Calculated properties

Calculations on monoclinic Fe2Ga3N5 (C2) with r²SCAN yield a mass density of 5.71 g/cm3 and an E_coh of 4.57 eV atom⁻¹.
With r²SCAN+rVV10, we obtain for rock-salt dysprosium arsenide a mass density of 8.16 g/cm3, a formation energy with respect to competing phases of -297 meV/atom and a DOS at the Fermi level of 0.09 per eV per atom.
Calculations on hexagonal KNb3C2S2 (P6_3/mmc) with r²SCAN yield a modulus of elasticity in shear of 70 GPa and a modulus of elasticity of 178 GPa.
With r²SCAN, we obtain for the (101) surface of chalcopyrite BeSnAs2 (I-42d) a γ_surf of 0.8 J/m2.
With r²SCAN+rVV10, we obtain for tetragonal Nb4MoGaSn2 (I4/mcm) a net magnetization of 0.0 μB/atom.
With r²SCAN, we obtain for monoclinic Y2HfO5 (C2/c) a bulk modulus B_0 of 101 GPa.
Calculations on Au4Ge3 (I41/amd) with r²SCAN yield a V/N of 20 Å³/atom.
With G₀W₀@r²SCAN, we obtain for CdIn5O8 (F-43m) a band narrowing at E_F from r2SCAN to G0W0 of -6 %, a r2SCAN+G0W0 occupied QP bandwidth of 2.69 eV and a G0W0 quasiparticle weight at the Fermi level (r2SCAN starting point) of 0.65.
Calculations on the (0001) face of rhombohedral TlTmTe2 (R-3m) with r²SCAN+rVV10 yield a γ_surf of 0.3 J/m2.
Calculations on monoclinic ZrTeSe2 (P2_1/m) with r²SCAN+rVV10 yield an E_f of -1.1 eV atom⁻¹.
With r²SCAN, we obtain for the (11-20) face of rhombohedral RaPbF6 (R-3) a γ_surf of 0.3 J/m2.
With r²SCAN, we obtain for tetragonal MgNb6In2 (I4/mmm) a net magnetization of 0.0 μB/atom.
With r²SCAN, we obtain for rhombohedral Ba6SnNb4O18 (R-3m) a net magnetization of 0.0 μB/atom.
Calculations on Ti3Be2Ge2 (Immm) with r²SCAN yield an E_f of -0.5 eV atom⁻¹.
Calculations on NaLuF4 (I41/amd) with r²SCAN yield an E_f of -3.9 eV atom⁻¹.
With r²SCAN, we obtain for the (101) face of tetragonal Mg3InGaSn3Sb8 (P-4) a γ_surf of 0.6 J/m2.
Calculations on the (100) face of tetragonal InAl4Bi2Sb3 (I-4m2) with r²SCAN+rVV10 yield a γ_surf of 0.6 J/m2.
Calculations on Ag2Sc3AsTe4 (R-3m) with r²SCAN+rVV10 yield a percentage of the positive CTE contribution offset by negative-Grüneisen modes at 300 K (r2SCAN) of 0.00 % and an adiabatic temperature change with pressure dT_ad/dP (300 K, r2SCAN with dispersion) of 9.5 K/GPa.
With r²SCAN, we obtain for tetragonal Sc4PdAu5 (P4/mmm) a ratio of the two largest principal plasma energies (smaller/larger) of 1, a solar absorptivity of a planar surface of 49 % and an a* − b* of 4.0.
With r²SCAN+rVV10, we obtain for Sc2SnSe4 (Pnma) an E_f of -1.5 eV atom⁻¹.
Calculations on cubic MgHg3 (Pm-3m) with r²SCAN yield a net magnetization of 0.0 μB/atom.
Calculations on monoclinic Ag2In2Te3S (C2) with an independent-particle absorption spectrum (r²SCAN+rVV10, shifted to HSE06's gap) yield a calculated energy of the absorption threshold above the fundamental gap of 0.12 eV, a birefringence Δn at 589 nm of 0.060 and a refractive index at a wavelength of 589 nm of 3.34.
Calculations on tetragonal Zn10Si9P16Te4 (I-4) with r²SCANh yield an E_f of -0.4 eV atom⁻¹.
With r²SCAN, we obtain for Se3S (P3121) (carriers: holes, per-atom: 0.1) a SC transition temperature (r2SCAN, hole-doped, 0.1 h⁺/atom) of 4.4 K, a r2SCAN superconducting transition temperature from anisotropic theory with 0.1 holes per atom of 4.4 K, a r2SCAN electron-phonon coupling constant λ at a doping of 0.1 holes per atom of 0.86 and an ω_log (r2SCAN, 0.1 holes/atom) of 7.4 meV.